Calculated properties

NiCoSi2 in P21/m, monoclinic; PET-OMat-S (machine-learned potential); formation energy per atom -0.45 eV atom⁻¹